Compound & Space group & Case & Functional & Remark & Energy of formation [eV] \\
\hline
KCaAs & P4/nmm & K$_\text{i}^{×}$, 24 atoms per supercell, pure elements as reference & AM05 & doubtful: it includes the strain energy of another functional's geometry & 1.14 \\
AgHS & C2/m & V$_\text{H}^{×}$, 24 atoms per supercell, pure elements as reference & DFT-PBEsol & - & 0.76 \\
Hf4VS9Te & P3m1 & neutral Hf vacancy (site 3 of 4), 45-atom cell, from the pure elements & HSE06+D3(BJ) & doubtful: it includes the strain energy of another functional's geometry & 7.94 \\
InGa$_2$AlSb$_4$ & P$\bar{4}$2m & Al$_\text{i}^{×}$, 32 atoms per supercell, pure elements as reference & DFT (LDA) & doubtful: it includes the strain energy of another functional's geometry & 1.68 \\
Ag2MnAlS4 & I-4 & neutral Ag vacancy (site 2 of 2), 32-atom cell, from the pure elements & DFT-r2SCAN & - & 1.31 \\
W$_3$VS$_7$Se & Pm & v$_\text{S}^{×}$ (site 1 of 7), 24 atoms per supercell, pure elements as reference & rVV10 & - & 3.12 \\
Mg$_3$Y$_3$PtGa$_2$ & P31m & Y$_\text{Mg}^{×}$, 27 atoms per supercell, pure elements as reference & r²SCAN+SOC & doubtful: it includes the strain energy of another functional's geometry & 0.17 \\
Sc$_4$Ag$_2$ZnAl & R$\bar{3}$m & Ag$_\text{Al}^{×}$, 32 atoms per supercell, pure elements as reference & SevenNet-0 (machine-learned potential) & - & 0.39 \\
LaAuAs & P3m1 & C$_\text{i}^{×}$, 27 atoms per supercell, pure elements as reference & vdW-DF-C09 & doubtful: it includes the strain energy of another functional's geometry & 2.18 \\
Rb$_2$PdAgF$_6$ & I4/mmm & V$_\text{Rb}^{×}$, 30 atoms per supercell, pure elements as reference & DFT (LDA) & doubtful: it includes the strain energy of another functional's geometry & 4.98 \\
InAl$_2$As$_3$ & P1 & Al$_\text{In}^{×}$ (site 2 of 2), 24 atoms per supercell, pure elements as reference & DFT-r2SCAN & - & -0.56 \\
WNi2 & Immm & neutral W vacancy, 27-atom cell, Ni-rich & PET-OMat-S (machine-learned potential) & - & 2.05 \\
Sr$_3$Au$_9$Ag$_2$ & C2/m & V$_\text{Sr}^{×}$ (16-fold site), 28 atoms per supercell, pure elements as reference & MS-B86bl & doubtful: it includes the strain energy of another functional's geometry & 3.57 \\
Cs$_4$Au$_3$Ag & Pmm2 & V$_\text{Cs}^{×}$ (next to 7 Au), 32 atoms per supercell, pure elements as reference & AM05 & doubtful: it includes the strain energy of another functional's geometry & 2.06 \\
Nb2Mn3Pt & R-3m & neutral Mn-on-Pt antisite, 24-atom cell, from the pure elements & DFT-PBEsol & - & 0.90 \\
CuAuF$_5$ & C2/c & V$_\text{F}^{×}$ (next to 1 Au), 28 atoms per supercell, pure elements as reference & r²SCAN+rVV10 & - & 2.43 \\